Task: estimate the r²SCAN result for Zn16NiSc2 [#160].
Answer: states at the Fermi level per eV per atom of its element (Sc 3d) 1.22, states at the Fermi level per eV per atom of its element (Ni 3d) 0.67 and states at the Fermi level per eV per atom of its element (Zn 3d) 0.008